Simulation summary

Task: estimate the r2SCAN+rVV10 result for initially bare Ag(111), after adsorbing 3.5 I per nm² (0.86 nm² cell) (remark: from a provisional projection).
Answer: mean I-Ag ICOHP (added I bonded to 3 Ag, in an fcc hollow) -0.94 eV and mean I-Ag bond order ICOBI (added I bonded to 3 Ag, in an fcc hollow) 0.18